Calculated properties

| Compound | Symmetry | Case | Functional | Remark | Result |
|---|---|---|---|---|---|
| ordered Hf0.25Zr0.75S2 | No. 166 | 2D form, 1L nanosheet | LDA | - | cleaving energy 0.25 J/m2 |
| BiSn3Sc2 | No. 141 | neutral Bi antisite on the Sc site, cell size N_atoms = 24 | r2SCAN | - | mean outward displacement of first-shell atoms from the defect site 0.071 Å; greatest distance moved by any host atom 0.260 Å |
| WMoIrAg | - | (001) film, about 10 Å thick (on the ordered crystal's own axes), with Ru for the outermost Mo | PBEsol | - | vacuum work function 4.91 eV |
| (1 0 1)-oriented CuCsF3 surface | No. 127 | d_slab = 8.4 Å | r2SCAN+D3(BJ) | doubtful: it includes the strain energy of another functional's geometry | surface energy 0.48 J/m2 |
| FeAgAsO4 | No. 82 | - | LDA | - | near-Fermi-level density of states (DOS, window half-width ≈ 0.4 eV) 0.352 states/eV per atom; spin polarization ratio near the Fermi energy -96.01 %; max. atomic spin moment m_s 3.552 Bohr magnetons |
| Co2FeNb3Ti6 | No. 65 | - | PET-OMat-S (machine-learned potential) | - | compression modulus 147 GPa |
| Sc4CSe3 | No. 65 | - | OFR2 | - | near-Fermi-level density of states (DOS, window half-width ≈ 0.4 eV) 0.365 states/eV per atom |
| InScYN3 | No. 10 | neutral vacant Y site, 24-site supercell, all Δμ = 0 relative to the elemental phases | r2SCAN+D3(BJ) | - | formation energy 9.74 eV |